Simulation summary

Task: estimate the PBEsol on HSE06 geometries result for palladium at the gallium position in GaN (charge 0, spin 3/2, about C3v symmetry, nucleus: Ga with 4 N at 1.95 to 1.96 Å, 5.18 Å from the atom with the most spin) (remark: the isotropic part lacks core polarization).
Answer: isotropic ⁶⁹Ga hyperfine coupling a -1.88 MHz and axial ⁶⁹Ga hyperfine coupling b (A∥ = a + 2b) 0.16 MHz